First-principles data

formula & symmetry & theory & result \\
\hline
Au2InSn3 & P-6m2 & PBEsol & density of states within about 0.4 eV of the Fermi energy 0.451 states/eV per atom \\
BeCd$_{3}$Te$_{4}$ & I-42m & HSE06 & calculated E$_{g}$ 2.00 eV \\